Calculated properties

Compound & Symmetry & System & Method & Remark & E_form [eV] \\
\hline
MnNiP & P-62m & neutral Ni vacancy, 27-atom cell, from the pure elements & r²SCAN & doubtful: it includes the strain energy of another functional's geometry & 0.86 \\